DFT results

pair of neutral B and S atoms in vacuum, head-on approach along the lowest potential curve found, at the stated c.m. energy / scalar-relativistic LDA (remark: not checked against measurements) / internuclear separation at closest approach for E = 1 eV: 1.188 Å / internuclear separation at closest approach for E = 3 eV: 1.154 Å / internuclear separation at closest approach for E = 10 eV: 1.067 Å / internuclear separation at closest approach for E = 30 eV: 0.920 Å / internuclear separation at closest approach for E = 100 eV: 0.673 Å / internuclear separation at closest approach for E = 300 eV: 0.4584 Å
pair of neutral B and Ga atoms in vacuum, head-on approach along the lowest potential curve found, at the stated c.m. energy / scalar-relativistic ωB97M-V (remark: not checked against measurements) / internuclear separation at closest approach for E = 1 eV: 1.540 Å / internuclear separation at closest approach for E = 3 eV: 1.434 Å / internuclear separation at closest approach for E = 10 eV: 1.237 Å / internuclear separation at closest approach for E = 30 eV: 0.989 Å / internuclear separation at closest approach for E = 100 eV: 0.719 Å / internuclear separation at closest approach for E = 300 eV: 0.522 Å
pair of neutral Ca and Cr atoms in vacuum, head-on approach along the lowest potential curve found, at the stated c.m. energy / scalar-relativistic r2SCAN (remark: not checked against measurements) / internuclear separation at closest approach for E = 1 eV: 2.148 Å / internuclear separation at closest approach for E = 3 eV: 1.771 Å / internuclear separation at closest approach for E = 10 eV: 1.446 Å / internuclear separation at closest approach for E = 30 eV: 1.193 Å / internuclear separation at closest approach for E = 100 eV: 0.920 Å / internuclear separation at closest approach for E = 300 eV: 0.697 Å
pair of neutral Ru and Au atoms in vacuum, head-on approach along the lowest potential curve found, at the stated c.m. energy / scalar-relativistic ωB97M-V (remark: not checked against measurements) / internuclear separation at closest approach for E = 1000 eV: 0.738 Å / internuclear separation at closest approach for E = 3000 eV: 0.542 Å